CuIn2AsTe2 (space group I-4m2, #119), temperature: 300
functional: Boltzmann equation in PET-MAD, on a structure that the potential relaxed and DFT didn't
average phonon thermal conductivity at room temperature from Boltzmann transport with an ML potential: 9.10 W/(m·K)
largest principal value of the lattice thermal conductivity tensor at room temperature (machine learning interatomic potential, phonon BTE): 9.75 W/(m·K)
smallest eigenvalue of κ_lat (ML potential, phonon BTE, T = 300 K): 7.81 W/(m·K)
MLIP-based Boltzmann-transport lattice thermal conductivity anisotropy (highest/lowest direction) at room temperature: 1.25
directionally averaged lattice thermal conductivity κ_L of the isotopically pure crystal at room temperature from the phonon BTE with an ML potential: 9.20 W/(m·K)
mean frequency-normalised phonon linewidth at room temperature from MLIP-based Boltzmann transport: 1.24 %

AlBPN (space group R3m, #160)
functional: HSE
calculated minimum direct energy gap: 2.57 eV

LiB (space group R-3m, #166), spin-orbit: if heavy
functional: isotropic Eliashberg theory in r2SCAN
T_c from the isotropic Eliashberg equations using r2SCAN with any SOC correction applied: 7.1 K

MgBe2S3 (space group P-4m2, #115)
functional: HSE
formation enthalpy: -1.25 eV per atom

AgZnGaS3 (space group Cm, #8)
functional: r²SCAN
average volume per atom: 20.9 Å³/atom

2H-SiC (space group P63mc, #186), bands: hse06, direction: fastest, kelvin: 300, field: 100, length: 50
functional: ensemble Monte Carlo (on r2SCAN's valleys corrected by HSE06)
remark: with couplings borrowed from higher states
electron peak velocity v_peak: 2.67 10⁷ cm/s
field E at which electron v_d reaches 90% of v_max: 100 kV/cm
field E_peak of maximum electron drift velocity: 180 kV/cm
relative decrease in electron velocity between the peak-velocity field and twice that field: 23 %
electron v_d (100 kV/cm): 2.40 10⁷ cm/s
electron ⟨E⟩ at 100 kV/cm: 0.108 eV

Cd2OTe (space group I-42d, #122)
functional: r²SCAN
remark: without scattering by electrons
r2SCAN-BTE κ_l ∥ a at room temperature: 2.43 W/(m·K)
BTE-calculated b-direction phonon thermal conductivity κ_ph at room temperature in r2SCAN: 2.43 W/(m·K)
lattice thermal conductivity along [001] at room temperature obtained by solving the BTE with r2SCAN force constants: 2.34 W/(m·K)
directionally averaged lattice thermal conductivity κ_l at room temperature for a monoisotopic composition (Peierls–Boltzmann equation, r2SCAN): 2.43 W/(m·K)
highest principal lattice thermal conductivity (LTC) at room temperature from an r2SCAN phonon BTE calculation: 2.43 W/(m·K)

Cu3Au3Ta2Se8 (space group C222, #21)
functional: HSE
calculated minimum direct energy gap: 2.06 eV
density ρ: 7.07 g/cm^3
E_hull (compound itself excluded from the hull): -1 meV/atom